Within PBEsol+DMFT, VPd5Te (vanadium palladium telluride) (space group P4/mmm, no. 123) (+1.5% uniaxial strain along [001], other dimensions held) is found to have a maximum dynamically screened moment of a d shell in the paramagnetic state of 2.141 Bohr magnetons and a maximum instantaneous local moment of a d shell of 2.652 Bohr magnetons.
Within PBEsol+DMFT, NbV2Se4Te2 (space group P3m1, no. 156) is found to have a maximum dynamically screened moment of a d shell in the paramagnetic state of 0.684 Bohr magnetons, a maximum instantaneous local moment of a d shell of 1.920 Bohr magnetons and a quasiparticle mass enhancement of 1.455.